Computed values

When BaCu2In (space group R-3m) is calculated with DFT (r2SCAN), the In 5p PDOS per atom integrated over occupied states is 3.2 and the E$_F$-referenced center of mass of the occupied In 5p partial DOS is -2.18 eV.
We ran DFT (r2SCAN) on Tl$_2$Se$_2$O$_5$ (space group P1) and found that its O 2p PDOS per atom integrated over occupied states is 4.8 and its centroid of the occupied O 2p PDOS (E$_{VBM}$ = 0) is -2.72 eV.
We ran r2SCAN+rVV10 on Ba2 In1 Mn1 S5 (space group Cmc21, No. 36) and found that its Ba 5p PDOS per atom integrated over occupied states is 6.0, its centroid of the occupied Ba 5p PDOS (E$_{VBM}$ = 0) is -11.94 eV, its Mn 3d PDOS per atom integrated over occupied states is 5.3, its centroid of the occupied Mn 3d PDOS (E$_{VBM}$ = 0) is -2.71 eV, its In 5s PDOS per atom integrated over occupied states is 0.9 and its centroid of the occupied In 5s PDOS (E$_{VBM}$ = 0) is -6.03 eV.
We ran DFT (r2SCAN) on La5Ge2Sb (space group I4/mcm) and found that its Ge 4p PDOS per atom integrated over occupied states is 2.9, its E$_F$-referenced center of mass of the occupied Ge 4p partial DOS is -1.70 eV, its Sb 5s PDOS per atom integrated over occupied states is 1.5, its E$_F$-referenced center of mass of the occupied Sb 5s partial DOS is -9.31 eV, its Sb 5p PDOS per atom integrated over occupied states is 3.7 and its E$_F$-referenced center of mass of the occupied Sb 5p partial DOS is -2.60 eV.
When La$_2$Co$_2$Cl (space group P$\bar{6}$m2) is calculated with DFT (r2SCAN), the Cl 3p PDOS per atom integrated over occupied states is 5.4 and the E$_F$-referenced center of mass of the occupied Cl 3p partial DOS is -6.49 eV.
We ran DFT (r2SCAN) on 6H-perovskite Ba$_3$InRu$_2$O$_9$ and found that its Ru 4d PDOS per atom integrated over occupied states is 5.7, its centroid of the occupied Ru 4d PDOS (E$_{VBM}$ = 0) is -4.41 eV, its O 2p PDOS per atom integrated over occupied states is 5.0 and its centroid of the occupied O 2p PDOS (E$_{VBM}$ = 0) is -3.45 eV.
When CaYPt4 (space group F-43m) is calculated with DFT (r2SCAN), the Y 4d PDOS per atom integrated over occupied states is 2.1, the E$_F$-referenced center of mass of the occupied Y 4d partial DOS is -3.02 eV, the Pt 5d PDOS per atom integrated over occupied states is 9.0 and the E$_F$-referenced center of mass of the occupied Pt 5d partial DOS is -3.48 eV.
When CoU2O6 (space group P321) is calculated with r2SCAN+U, the Co 3d PDOS per atom integrated over occupied states is 7.1, the centroid of the occupied Co 3d PDOS (E$_{VBM}$ = 0) is -2.85 eV, the U 6d PDOS per atom integrated over occupied states is 1.5, the centroid of the occupied U 6d PDOS (E$_{VBM}$ = 0) is -4.10 eV, the U 5f PDOS per atom integrated over occupied states is 2.5 and the centroid of the occupied U 5f PDOS (E$_{VBM}$ = 0) is -1.54 eV.
When La$_6$PdAu (space group I4/mmm) is calculated with DFT (r2SCAN), the La 5d PDOS per atom integrated over occupied states is 2.3, the E$_F$-referenced center of mass of the occupied La 5d partial DOS is -1.13 eV, the La 4f PDOS per atom integrated over occupied states is 0.1, the E$_F$-referenced center of mass of the occupied La 4f partial DOS is -0.93 eV, the Pd 4d PDOS per atom integrated over occupied states is 9.2 and the E$_F$-referenced center of mass of the occupied Pd 4d partial DOS is -3.08 eV.
We ran DFT (r2SCAN) on Rb2ClF6 (space group I4/mmm) and found that its Rb 4p PDOS per atom integrated over occupied states is 6.0, its centroid of the occupied Rb 4p PDOS (E$_{VBM}$ = 0) is -7.66 eV, its Cl 3p PDOS per atom integrated over occupied states is 3.1, its centroid of the occupied Cl 3p PDOS (E$_{VBM}$ = 0) is -6.34 eV, its F 2p PDOS per atom integrated over occupied states is 5.5 and its centroid of the occupied F 2p PDOS (E$_{VBM}$ = 0) is -2.53 eV.
We ran DFT (r2SCAN) on Pd$_4$PtIn (space group Cmmm) and found that its Pd 4d PDOS per atom integrated over occupied states is 9.3, its E$_F$-referenced center of mass of the occupied Pd 4d partial DOS is -2.53 eV, its Pt 5d PDOS per atom integrated over occupied states is 9.0, its E$_F$-referenced center of mass of the occupied Pt 5d partial DOS is -2.86 eV, its In 5s PDOS per atom integrated over occupied states is 1.1 and its E$_F$-referenced center of mass of the occupied In 5s partial DOS is -6.55 eV.
We ran DFT (r2SCAN) on Gd$_2$Ni$_2$Al (space group Immm) and found that its Al 3p PDOS per atom integrated over occupied states is 2.4 and its E$_F$-referenced center of mass of the occupied Al 3p partial DOS is -2.43 eV.